Calculated properties

Calculations on monoclinic SnMg2Br6 (space group C2/m) with PET-MAD-S 1.6+D3(BJ) (machine-learned potential) yield a formation energy from the elements of -1.58 eV per atom.
Calculations on trigonal Hg3Cd3S3Te2Se (space group P31m) with PET-OMAD-S (machine-learned potential) yield an atomic volume of 28.6 Å³/atom.